Simulation summary

Within MACE-MPA-0 (machine-learned potential), the point defect Ca_Cu^0 (site 1 of 3) in hexagonal ordered Sr0.5Ca0.5Cu5 [P6/mmm] (supercell size: 36 atoms, reference: pure elements) is found to have a ΔE_f of 1.43 eV.
The point defect S_Se^0 in a sheet of WSSe (supercell size: 36 atoms, reference: pure elements) was studied in DFT-PBE, where its ΔE_f equals -0.47 eV.
The point defect Vac_S^0 (site 7 of 8) in trigonal NbW2MoS8 [P3m1] (supercell size: 36 atoms, reference: pure elements) was studied in PBE+D3(BJ), where its ΔE_f equals 3.62 eV.
Within PET-OMat-S+D3(BJ) (machine-learned potential), the point defect Al_i^0 in rhombohedral ordered AlTe0.5Se0.5 [R3m] (supercell size: 28 atoms, reference: pure elements) is found to have a ΔE_f of 1.31 eV.
The point defect As_Al^0 (next to 1 As and 3 P) in trigonal ordered AlP0.5As0.5 [P3m1] (supercell size: 32 atoms, reference: pure elements) was studied in PBEsol+D3(BJ), where its ΔE_f equals 2.32 eV.
The point defect Vac_Ba^0 in cubic barium zirconate (supercell size: 35 atoms, reference: pure elements) was studied in DFT-PBEsol, where its ΔE_f equals 8.66 eV.
The point defect Vac_Bi^0 in rhombohedral Li5Bi [R32] (supercell of 24 atoms, under bismuth-rich conditions) was studied in SevenNet-0 (machine-learned potential), where its ΔE_f equals 2.94 eV.
The point defect Vac_N^0 (site 3 of 8) in monoclinic ordered Ge2.5Si0.5N4 [Pm] (supercell size: 28 atoms, reference: pure elements) was studied in MACE-MPA-0 (machine-learned potential), where its ΔE_f equals 2.00 eV.
The point defect Vac_O^0 (next to 3 Mg and 1 Zn) in monoclinic ordered Mg0.5Zn0.5O [C2/m] (supercell size: 32 atoms, reference: pure elements) was studied in DFT (LDA), where its ΔE_f equals 5.83 eV.
Within optB88-vdW, the point defect Vac_Ni^0 (6-fold site) in cubic ZrNi5 [F-43m] (supercell of 24 atoms, under zirconium-rich conditions) (remark: doubtful: it includes the strain energy of another functional's geometry) is found to have a ΔE_f of 0.86 eV.
The point defect Vac_Si^0 in epsilon-cobalt monosilicide (supercell of 32 atoms, under cobalt-rich conditions) was studied in SevenNet-0 (machine-learned potential), where its ΔE_f equals 0.28 eV.
Within DFT-PBEsol, the point defect Vac_Te^0 (next to 2 La and 4 Te) in a sheet of LaYTe6 (supercell size: 32 atoms, reference: pure elements) (remark: doubtful) is found to have a ΔE_f of 0.90 eV.